SnCu4SiO8 (F-43m)
functional: DFT (PBE)
net magnetic moment μ: 0.29 μB per atom